Compound	Case	Theory	Remark	Electronic energy of the second intermediate relative to the separated reactants (with the bond broken and a new group other than water on the metal) [kJ/mol]	TS3 electronic energy (H transfer, vs. free reactants) [kJ/mol]
the aqueous cleavage of the Al-Sb bond of Al(OH)2(H2O)-SbH2 (a cluster model of AlSb) by HF	3 further explicit waters, etchant at 1 mol/L, a path on which the metal first binds the new group	ωB97M-V/SMD//B3LYP-D4	this method missed its lab check; includes the metal's uptake of water; the metal may hold too few waters	-129.9	-99.4